Computed values

Task: estimate the DFT-PBE result for Fe2CoPd (P4/mmm) (-3.6% biaxial strain in the (001) plane, other dimensions held).
Answer: ⟨dNN⟩ 2.465 Å, minimum distance from Fe to its nearest neighbors 2.408 Å and distance from Fe to its farthest first-shell neighbor 3.036 Å

Task: estimate the DFT-PBE result for a sheet of Sr5SnO6.
Answer: ⟨dNN⟩ 2.319 Å, distance between the outermost atomic planes 1.958 Å, cell length a 4.703 Å, lattice parameter b 12.52 Å and mean bond length between the Sr site and its 4 nearest neighbours 2.419 Å